Calculated properties

Task: estimate the r2SCAN result for P2 Rh2 Y1 in P4/nmm, tetragonal (+2% uniaxial strain along [001]).
Answer: mean ε_trans -0.755 %